Calculated properties

* Si(100)-(2×1) with two Cl per dimer, one on each dimer atom, reaction GeCl4 → GeCl3* + Cl* (opening one of the surface's Si-Si bonds), A = 1.18 nm² per cell: optB88-vdW//r2SCAN+rVV10 (remark: r2SCAN+rVV10 missed its lab check on barriers; a higher saddle may lie on the way; its electronic state is in doubt; the saddle covers only part of the step) reaction barrier from the adsorbed state 1.85 eV, TS energy relative to separated reactants 1.45 eV
* OH-terminated SiO2(101) (α-cristobalite, single silanols, 4.9 OH nm⁻²), etch step (*O)3Ge(OH) + HF(g) → (*O)3GeF + H2O(g) (HF replacing OH; Ge in place of the reacting Si atom), simulation cell of 1.63 nm²: r2SCAN+rVV10 (remark: this method missed its lab check on barriers) activation energy Ea with respect to the adsorbed reactant state 0.87 eV, barrier height relative to the separated reactants 0.20 eV, energy barrier for the back reaction from the adsorbed product complex 1.02 eV
* H-covered Si0.5Ge0.5(001)-2×1, strained to the lattice of Si (−2.0%), reaction H* + H* → H2(g) (recombinative desorption) at neighbouring atoms of two dimers in one row (Si-H and Ge-H), 2.36 nm² cell: r2SCAN+rVV10 (remark: this method missed its lab check on barriers; one random arrangement of the alloy) E_act 2.03 eV, reverse barrier height with respect to the products in their adsorbed state 0.02 eV, overall activation energy, largest rise from any state to a later one, with desorption included 2.07 eV